The (010) facet of Co4ZrCaSi4 (C2/m) (film 3.8 angstroms in thickness) was studied in DFT-PBE, where its calculated band gap equals 0.0 eV.
Ag2In (R3m) was studied in DFT-PBE, where its density of states within about 0.2 eV of the Fermi level equals 0.298 states/eV per atom and its mean Fermi velocity equals 10.65 10⁵ m/s.
Within DFT-PBEsol, a (001)-oriented film of indium metal (In) (roughly 12 Å in thickness, outermost In sites occupied by Fe) is found to have a net magnetic moment of 0.9 μB per atom.
Within MACE-MPA-0+D3(BJ) (machine-learned potential), Cs3BrI2 (Cmmm) is found to have a formation energy of -1.9 eV per atom.